First-principles data

DFT-PBEsol gives cubic Ag3CdNiSe4 in #215 (AFM, alternating (001) planes) a magnetic moment per atom of 0.00 μB/atom.